Hf2MoTiO8 (C222) | LDA | density of states within about 0.4 eV of the Fermi energy: 0.308 states/eV per atom | spin polarization ratio near the Fermi energy: 63.41 % | max. atomic spin moment ms: 1.206 μB
La4PdPt3Si4 (C2), -1% biaxial strain in the (001) plane | mBEEF | density of states within about 0.4 eV of the Fermi energy: 0.612 states/eV per atom
YFeCd5 (P4/mmm) | r²SCAN (remark: not the ground state) | density of states within about 0.4 eV of the Fermi energy: 0.622 states/eV per atom | max. atomic spin moment ms: 3.009 μB | Poisson's ratio (Voigt–Reuss–Hill average): 0.343 | longitudinal wave velocity of the polycrystalline aggregate: 3.492 km/s | speed of sound (shear waves, polycrystal): 1.707 km/s | elastic-constant Debye temperature TD: 202.4 K
Ni2SiS4 (Fd-3m) | r²SCAN | density of states within about 0.4 eV of the Fermi energy: 0.752 states/eV per atom
HfZrPt12In2 (I4/mmm), +4.5% biaxial strain in the (110) plane | HSE12s | density of states within about 0.4 eV of the Fermi energy: 0.330 states/eV per atom | E(ε) − E(0): 41.17 meV/atom | average in-plane normal stress (+ tensile, − compressive): 9.086 GPa
WMoRuCo5 (C2), -1.6% uniaxial strain along [010] | PBEsol | density of states within about 0.4 eV of the Fermi energy: 0.901 states/eV per atom | E(ε) − E(0): 4.133 meV/atom | stress along the uniaxial loading direction (positive for tension): -7.155 GPa
Nb2Hf2S7Te (Pm) | LDA | density of states within about 0.4 eV of the Fermi energy: 0.627 states/eV per atom
Ti2NbMoS8 (Pmm2), under uniaxial strain of +2% in the [100] direction | rev-vdW-DF2 | density of states within about 0.4 eV of the Fermi energy: 0.512 states/eV per atom | E(ε) − E(0): 3.164 meV/atom | stress along the uniaxial loading direction (positive for tension): 2.913 GPa
InBSbAs (Pmm2) | PBEsol | density of states within about 0.4 eV of the Fermi energy: 0.246 states/eV per atom
Hf3Sc3Ru4Ir2 (P4/mmm) | HSEsol | density of states within about 0.4 eV of the Fermi energy: 0.194 states/eV per atom
Co7Ni5 (Pmm2), under uniaxial strain of +1% in the [001] direction | PBEsol | density of states within about 0.4 eV of the Fermi energy: 1.143 states/eV per atom | spin polarization ratio near the Fermi energy: -62.55 % | max. atomic spin moment ms: 1.698 μB | E(ε) − E(0): 0.671 meV/atom | stress along the uniaxial loading direction (positive for tension): 1.966 GPa
CaRuCoO6 (P-31m) | BEEF-vdW | density of states within about 0.4 eV of the Fermi energy: 0.580 states/eV per atom | spin polarization ratio near the Fermi energy: -34.23 % | max. atomic spin moment ms: 1.054 μB
CaTiIrAl (P4222) | BLYP (remark: doubtful) | density of states within about 0.4 eV of the Fermi energy: 0.503 states/eV per atom
In5GaN3Sb3 (P3m1) | r²SCAN | density of states within about 0.4 eV of the Fermi energy: 0.297 states/eV per atom
Y2Ru6Al3B (P-6m2) | LDA | density of states within about 0.4 eV of the Fermi energy: 1.055 states/eV per atom
Zr2FeAl3 (R-3m), parallel magnetic moments | r²SCAN | density of states within about 0.4 eV of the Fermi energy: 0.711 states/eV per atom | spin polarization ratio near the Fermi energy: 7.03 % | max. atomic spin moment ms: 2.576 μB
CoSn2 (Fddd) | r²SCAN | density of states within about 0.4 eV of the Fermi energy: 0.510 states/eV per atom
V3S2Te4 (P3m1), treated as non-magnetic | v2-sregTM | density of states within about 0.4 eV of the Fermi energy: 0.904 states/eV per atom
FeMo4CoAl6 (Amm2) | HSE06 | density of states within about 0.4 eV of the Fermi energy: 0.418 states/eV per atom
Cu2CoGaSe4 (Fmm2), uud spin arrangement | AM05 | density of states within about 0.4 eV of the Fermi energy: 0.592 states/eV per atom | spin polarization ratio near the Fermi energy: -3.91 % | max. atomic spin moment ms: 1.986 μB | energy relative to the state initialized with parallel spins: -15.29 meV per Co atom
BaPtGe (P213) | PBEsol | density of states within about 0.4 eV of the Fermi energy: 0.291 states/eV per atom
Ta8Ru3Cu (P4/mmm) | BEEF-vdW | density of states within about 0.4 eV of the Fermi energy: 0.788 states/eV per atom
NiPdCu4Zn6 (I4/mmm) | r2SCAN+rVV10 | density of states within about 0.4 eV of the Fermi energy: 0.311 states/eV per atom
FeCu2 (Fmmm), (001)-plane biaxial strain: +1.5% | GAM (remark: not the ground state) | density of states within about 0.4 eV of the Fermi energy: 1.206 states/eV per atom | max. atomic spin moment ms: 2.776 μB